Task: estimate the DFT (r2SCAN) result for a neutral B vacancy (site 3 of 3) in Ga2AlB3As6 in Cm (48-atom cell).
Answer: average outward displacement of the defect's nearest neighbors 0.020 Å and largest host-atom relaxation distance 0.180 Å

Q: What does DFT (r2SCAN) give for neutral antisite vanadium on the Hf sublattice (next to 1 C and 5 N) in Hf3VCN3 in Amm2, #38 (32-atom cell)?
A: The average outward displacement of the defect's nearest neighbors is 0.008 Å and the largest host-atom relaxation distance is 0.103 Å.

Q: What does DFT (r2SCAN) give for the V_O^{×} defect in Rb4IrO4 in I4/m, #87 (36-atom cell) (remark: not the ground state)?
A: The average outward displacement of the defect's nearest neighbors is 0.409 Å and the largest host-atom relaxation distance is 0.565 Å.

Task: estimate the DFT (r2SCAN) result for the V_Ir^{×} defect (site 1 of 2) in MnIr3 in I4/mmm, #139 (32-atom cell).
Answer: average outward displacement of the defect's nearest neighbors -0.016 Å and largest host-atom relaxation distance 0.090 Å

Task: estimate the DFT (r2SCAN) result for the Cu_Al^{×} defect (site 1 of 7) in Pt4CuAl7 in R3m, #160 (48-atom cell).
Answer: average outward displacement of the defect's nearest neighbors 0.027 Å and largest host-atom relaxation distance 0.030 Å

Q: What does DFT (r2SCAN) give for the Vac_Ir^{×} defect in V2IrC in P6_3/mmc, #194 (32-atom cell)?
A: The average outward displacement of the defect's nearest neighbors is -0.023 Å and the largest host-atom relaxation distance is 0.061 Å.

Q: What does DFT (r2SCAN) give for the Sb_Ru^{×} defect in half-Heusler HfRuSb (24-atom cell)?
A: The average outward displacement of the defect's nearest neighbors is 0.254 Å and the largest host-atom relaxation distance is 0.308 Å.

Q: What does DFT (r2SCAN) give for a neutral O vacancy (3-fold site) in CuTi2O5 in C2/c (32-atom cell)?
A: The average outward displacement of the defect's nearest neighbors is 0.157 Å and the largest host-atom relaxation distance is 0.344 Å.

Task: estimate the DFT (r2SCAN) result for the V_Ag^{×} defect in Zr6AgIn in Pm-3, #200 (32-atom cell).
Answer: average outward displacement of the defect's nearest neighbors 0.031 Å and largest host-atom relaxation distance 0.032 Å

Q: What does r²SCAN+D3(BJ) give for the V_Ga^{×} defect (site 1 of 3) in In5Ga3Se8 in Pm, #6 (32-atom cell)?
A: The average outward displacement of the defect's nearest neighbors is -0.526 Å and the largest host-atom relaxation distance is 1.158 Å.

Q: What does DFT (r2SCAN) give for a neutral Nb vacancy in NbW in P4/nmm (32-atom cell)?
A: The average outward displacement of the defect's nearest neighbors is -0.029 Å and the largest host-atom relaxation distance is 0.090 Å.

Task: estimate the DFT (r2SCAN) result for the V_Ti^{×} defect in Hf3NbTi2C6 in C2/m, #12 (24-atom cell).
Answer: average outward displacement of the defect's nearest neighbors 0.091 Å and largest host-atom relaxation distance 0.097 Å

Task: estimate the DFT (r2SCAN) result for a neutral Ba vacancy (18-fold site) in Ba3Ga5 in P63/mmc (32-atom cell).
Answer: average outward displacement of the defect's nearest neighbors 0.003 Å and largest host-atom relaxation distance 0.334 Å

Q: What does DFT (r2SCAN) give for the Al_As^{×} defect (site 5 of 7) in In3Ga3AlAs7 in P1, #1 (28-atom cell)?
A: The average outward displacement of the defect's nearest neighbors is 0.024 Å and the largest host-atom relaxation distance is 0.084 Å.

Task: estimate the DFT (r2SCAN) result for a neutral Mg vacancy (site 2 of 2) in Mg3Cd4ZnO8 in Pmm2 (32-atom cell).
Answer: average outward displacement of the defect's nearest neighbors 0.202 Å and largest host-atom relaxation distance 0.329 Å

Task: estimate the DFT (PBEsol) result for the V_Co^{×} defect in Mg2RuCoSb2 in C2/c, #15 (24-atom cell).
Answer: average outward displacement of the defect's nearest neighbors -0.009 Å and largest host-atom relaxation distance 0.099 Å